Within B2GP-PLYP-D3(BJ)//ωB97X-D3(BJ), the gas-phase ion-pair formation e⁻ + RhOCl → RhO⁺ + Cl⁻ + e⁻ (remark: not checked against measurements) is found to have a thermochemical threshold energy at 0 K of 8.43 eV.

the gas-phase dissociative electron attachment e⁻ + TeO2F → TeOF⁻ + O was studied in ωB97M-V//ωB97X-D3(BJ) (remark: not checked against measurements), where its thermochemical threshold energy at 0 K equals 0.47 eV.

Within CCSD(T)//ωB97X-D3(BJ), the BH⁻ + F dissociation channel of electron attachment to an isolated BHF molecule (remark: not checked against measurements) is found to have a thermochemical threshold energy at 0 K of 6.10 eV.

gas-phase NH2⁺ formation via e⁻ + B(NH2)2 → B(NH2) + NH2⁺ + 2e⁻ was studied in ωB97M-V//ωB97X-D3(BJ) (remark: not checked against measurements), where its thermochemical threshold energy at 0 K equals 14.92 eV.